Calculated properties

When tetragonal BaCu2P2 (I4/mmm, No. 139) ((100) biaxial strain, ε = +3.6%) is calculated with DFT (PBEsol), the volume is 20 Å³ per atom.